Computed values

rVV10 gives K2YO6I in Fm-3m an effective mass of electrons of 0.57 mₑ. r2SCAN gives trigonal Al3PAsSb in #156 an effective mass of electrons of 0.33 mₑ. mBEEF gives orthorhombic potassium lithium fluoride (KLi2F3) in #71 an effective mass of electrons of 0.67 mₑ. PBEsol gives orthorhombic rubidium silver zinc selenide (RbAgZnSe2) in #67 an effective mass of electrons of 0.24 mₑ. TASK gives tetragonal Cd6SeTe5 in #115 an effective mass of electrons of 0.13 mₑ. HSE06 predicts that rhombohedral Al4In4PAs7 in #160 has an effective mass of electrons of 0.09 mₑ. PBEsol+D3(BJ) predicts that monoclinic Bi2Sr2O2S3 in #12 has an effective mass of electrons of 0.38 mₑ. r2SCAN predicts that LiAgB2Se4 in I-4 has an effective mass of electrons of 0.49 mₑ. PBEsol predicts that orthorhombic scandium indium aluminum nitride (Sc2InAlN4) in #65 (remark: doubtful) has an effective mass of electrons of 0.27 mₑ. LDA predicts that monoclinic InSiS3 in #12 has an effective mass of electrons of 0.41 mₑ. r2SCAN predicts that BeZn3S4 in P-4m2 has an effective mass of electrons of 0.24 mₑ. r2SCAN predicts that monoclinic NaKTeBr2Cl4 in #5 has an effective mass of electrons of 1.18 mₑ. HSE06 predicts that rhombohedral zinc indium gallium sulfide (Zn3InGaS6) in #160 has an effective mass of electrons of 0.25 mₑ. N12 gives Ba4SeTe3 in Cmmm (remark: doubtful) an effective mass of electrons of 0.39 mₑ. LDA gives ZnSiN2 in I-42d an effective mass of electrons of 0.37 mₑ. r2SCAN+D3(BJ) gives TiP2O6F2 in P-3 (remark: doubtful) an effective mass of electrons of 2.51 mₑ. PBEsol predicts that tetragonal lithium rubidium sodium sulfide (LiRbNa2S2) in #99 has an effective mass of electrons of 0.31 mₑ. r2SCAN gives orthorhombic ordered Sc0.6In0.4N in #71 (remark: doubtful) an effective mass of electrons of 0.51 mₑ. r2SCAN predicts that monoclinic H2AlCoO4 in #8 (remark: doubtful) has an effective mass of electrons of 0.83 mₑ. HISS gives orthorhombic SnPb2SSe2 in #44 an effective mass of electrons of 0.14 mₑ. PBEsol predicts that orthorhombic ScLuS2F2 in #74 has an effective mass of electrons of 0.43 mₑ. r2SCAN+rVV10 gives tetragonal Mg3BN3 in #123 an effective mass of electrons of 0.29 mₑ. rMS-RPBEl predicts that SrMg5Sb4 in P-3m1 has an effective mass of electrons of 0.30 mₑ. r2SCAN predicts that cubic strontium mercury fluoride (SrHg3F8) in #221 has an effective mass of electrons of 0.41 mₑ.